Calculated properties

## amorphous InGaZnO4 of low density (5.53 g/cm³), O atom (bonded to 3 In and 1 Ga; 3.99 Å from the defect) at interstitial H (charge +1; as a hydroxyl; nearest metals Ga at 2.3 Å, Ga at 2.3 Å, Zn at 2.5 Å, In at 2.9 Å and In at 3.0 Å)
HSE06 on r2SCAN geometries results
remark: such values missed their lab check; a learned potential made the glass; includes a lasting rearrangement of the glass
electric quadrupole coupling constant C_Q of the O-17 nucleus: -2.25 MHz